Calculated properties

PET-MAD-S 1.6+D3(BJ) (machine-learned potential) predicts that Cl on the S site (Cl(S)) in tungstenite (WS2) (No. 194) (under +3% of biaxial strain in the (0001) plane, 1 in 16) has a substitutional energy of 0.7 eV.